When Zr on Al's site in wurtzite AlN (space group P63mc) (charge 0, spin 1/2, about Cs symmetry, nucleus: Al with 4 N at 1.85 to 1.90 Å, 3.2 Å from the atom with the most spin, mean of 2 alike) is calculated with HSE06 hybrid DFT (remark: the isotropic part lacks core polarization), the isotropic component of the aluminum-27 hyperfine interaction is 17.9 MHz and the ²⁷Al anisotropic hyperfine constant b (A∥ = a + 2b) is 1.29 MHz.

We ran HSE06 hybrid DFT on N on O's site next to a vacancy of Al in θ-Al2O3 (space group C2/m) (charge +1, spin 1/2, on the Al site with 4 O at a mean 1.77 Å and the O site with 3 Al at a mean 1.83 Å, about C1 symmetry, nucleus: Al with 6 O at 1.83 to 2.00 Å, 2.7 Å from the atom with the most spin) (remark: the isotropic part lacks core polarization) and found that its isotropic component of the aluminum-27 hyperfine interaction is 35.6 MHz and its ²⁷Al anisotropic hyperfine constant b (A∥ = a + 2b) is 3.83 MHz.